crystal & symmetry & method & energy separation between the two highest valence bands [eV] \\
\hline
K$_{2}$Ag$_{2}$MgBr$_{6}$ & C2/m & r²SCAN+rVV10 & 0.05 \\
Sr2Ca2Bi2O & I4/mmm & r²SCAN+rVV10 & 0.00 \\
C17H17N3O & P21 & r²SCAN+rVV10 & 0.00 \\
C$_{15}$H$_{12}$N$_{2}$OS & P$\bar{1}$ & r²SCAN+rVV10 & 0.07 \\
Ba$_{5}$Cd$_{2}$As$_{4}$O$_{2}$ & C2/m & r²SCAN+rVV10 & 0.54 \\
K$_{2}$ZnGeF$_{6}$ & R$\bar{3}$ & r2SCAN & 2.35 \\
PbBeSiO$_{4}$ & Cm & r2SCAN & 0.60 \\
Ca$_{2}$AsH & P4/nmm & r2SCAN & 0.23 \\
Ba$_{2}$SmSbO$_{6}$ & Fm$\bar{3}$m & r2SCAN & 0.00 \\
C$_{16}$H$_{8}$O$_{8}$Th & C2/c & r²SCAN+rVV10 & 0.12 \\
(NH4)2HPO3·H2O & P21/c & r²SCAN+rVV10 & 0.00 \\
CaHfF$_{6}$ & Cmme & r2SCAN & 0.06 \\
Ga$_{2}$S$_{3}$ & P6$_{1}$22 & r2SCAN & 0.25 \\
K$_{3}$WO(SH)S$_{3}$ & Pmn2$_{1}$ & r²SCAN+rVV10 & 0.00 \\
CsRb$_{4}$CuSb$_{2}$ & R$\bar{3}$m & r²SCAN+rVV10 & 0.00 \\
CsTaOCl$_{4}$ & C2 & r²SCAN+rVV10 & 0.10 \\